Simulation summary

WC predicts that Y3TiO6 (space group P-62m) (remark: doubtful: it includes the strain energy of another functional's geometry) has an E$_{form}$ of -3.24 eV atom⁻¹. PBE+U predicts that Br4 Eu3 F4 Sr1 (space group P4mm) has a maximum local spin moment of 6.740 μ_B. PBEsol gives Pb1 Se1 Sn1 Te1 (space group P4/mmm) (under +1.2% shear between [110] and [001]) a strain energy of 0.206 meV atom⁻¹ and a shear stress of 0.189 GPa. PET-OMAD-S+D3(BJ) (machine-learned potential) gives Ge5 N8 Si1 (space group I-4) a B$_0$ of 204 GPa. rVV10 gives Cd3 O8 Sn5 (space group Cm) (-1.2% isotropic strain within the (001) plane) a cell volume per atom of 18.3 Å^3/atom. PBEsol gives Ba2 O9 Sr1 Ti3 (space group Amm2) (-1.6% isotropic strain within the (001) plane) a cell volume per atom of 12.1 Å^3/atom. r²SCAN gives Bi3TiAl2O9 (space group P4/mmm) (at 4 GPa) a DOS within ~0.4 eV of E$_F$ of 0.182 states/eV per atom. PBE+U gives Hg1 Li2 Mn6 O12 (space group P-3) a maximum local spin moment of 3.740 μ_B. PBEsol gives Al1 As4 Ga6 P3 (space group R3m) (+1% isotropic strain within the (0001) plane) a strain component in the direction normal to (0001) of -0.458 %. PBE predicts that Ta1 Ti1 (space group Cmmm) (uniaxially strained by -1.2% along [100]) has a unit-cell parameter a of 3.237 angstrom, a b lattice parameter of 4.669 angstrom, a lattice parameter c of 4.667 angstrom, a ρ$_{calc}$ of 10.77 g/cm^3, a mean NN distance of 2.840 angstrom and a shortest Ta–neighbor distance in the first coordination shell of 2.840 angstrom. GW (G0W0 from PBEsol) gives SrPbZr2O6 (space group Pmm2) a computed band gap of 4.39 eV. mBJ predicts that Hf1 In2 Mg1 O6 (space group P-3m1) has an electron effective mass of 0.45 m0. WC gives Li4AsH (space group I41/a) a θ$_D$ from the mean sound velocity of 338.1 K. PBE predicts that O12 Si3 Ti2 Zr1 (space group P1) (remark: doubtful: it includes the strain energy of another functional's geometry) has an E$_{form}$ of -2.95 eV atom⁻¹. PET-OMat-S (machine-learned potential) gives AgAlTe2 (space group Pm) an E$_{form}$ of -0.04 eV atom⁻¹. LAK predicts that Ag2 Bi2 S1 Se3 (space group Imm2) (remark: doubtful: the gap is so narrow that the bands may be inverted) has an electron effective mass of 0.19 m0. PBE gives a sheet of TiSnSSe3 (-1% uniaxial strain along a shortest lattice vector) an in-plane strain perpendicular to the loading direction of 0.242 %. AM05 predicts that a two-dimensional (2D) nanosheet of Mo1 S2 (isotropic in-plane strain of +1.6%) has a lowest q = 0 optical phonon frequency ν$_{opt}$ (minus sign if imaginary) of 282.6 cm-1. MACE-MPA-0 (machine-learned potential) predicts that Cu4 Ga1 O8 Sc3 (space group P-3m1) has a lowest q = 0 optical phonon frequency ν$_{opt}$ (minus sign if imaginary) of 30.14 cm-1. vdW-DF-C09 gives Al2 Ba3 In2 (space group Immm) a DOS within ~0.2 eV of E$_F$ of 1.124 states/eV per atom, a modulus of rigidity (Hill average) of 11.22 GPa, a Young's modulus (Voigt–Reuss–Hill average) of 29.87 GPa, a VRH Poisson's ratio of 0.331, a longitudinal acoustic velocity (polycrystalline average) of 3.086 km s⁻¹ and a polycrystalline shear wave velocity of 1.550 km s⁻¹. PBEsol predicts that As1 C1 Cs1 Lu1 Sc1 (space group P4mm) has a cell volume per atom of 30.2 Å^3/atom. LDA predicts that Al1 O6 Sc1 Y2 (space group P-6m2) (+1% isotropic strain within the (0001) plane) has a strain energy of 2.090 meV atom⁻¹ and a mean in-plane stress (negative in compression) of 2.696 GPa. PBE+D3(BJ) gives zinc-blende CdTe (space group F-43m) a ρ$_{calc}$ of 5.756 g/cm^3, a mean NN distance of 2.823 angstrom, a unit-cell parameter a of 6.518 angstrom and a minimum nearest-neighbour distance for Cd of 2.823 angstrom. When it is measured, the density is 5.854 g/cm³ (single crystal, 293 K) and a = 6.481 Å (zincblende, 300 K). PET-MAD-S 1.6 (machine-learned potential) predicts that ThCr2Si2-type LaCo2Si2 (space group I4/mmm) (remark: without LO-TO splitting) has a highest phonon wavenumber at q = 0 (without LO–TO splitting) of 380 cm-1. LAK gives B1 In1 Sb2 (space group R3m) a DOS within ~0.2 eV of E$_F$ of 0.164 states/eV per atom. LDA gives H1 Li1 (space group Fm-3m) a one-third of the trace of the high-frequency dielectric tensor of 4.871. In experiments on it, the electronic permittivity is 3.6 (NaCl type, infrared reflectivity oscillator fit). PBEsol gives Au1 O6 P1 Zr2 (space group P4/mmm) a DOS within ~0.2 eV of E$_F$ of 0.317 states/eV per atom. r²SCAN predicts that Cd5Se4Te (space group I-4m2) (on the lattice of Hg5Se4Te) has a mean NN distance of 2.702 angstrom and an avg. NN distance at the Cd site (4 neighbors) of 2.716 angstrom. PBEsol predicts that C4 Ge2 Si5 Sn1 (space group Cm) has an E$_{form}$ of 0.36 eV atom⁻¹. PBEsol gives Ba2 Hf1 O6 Zr1 (space group P4/mmm) a cell volume per atom of 14.5 Å^3/atom. MS2 gives NiAs-type NbS (+3% isotropic strain within the (0001) plane) a DOS within ~0.2 eV of E$_F$ of 0.628 states/eV per atom, an average electron speed at the Fermi level of 5.713 10⁵ m/s, a strain energy of 22.11 meV atom⁻¹ and a mean in-plane stress (negative in compression) of 7.774 GPa. PBE predicts that C1 Si2 (space group C2/m) (-2.4% isotropic strain within the (100) plane) has a DOS(E$_F$) of 0.210 states/eV per atom, a strain energy of 12.31 meV atom⁻¹ and a mean in-plane stress (negative in compression) of -5.920 GPa.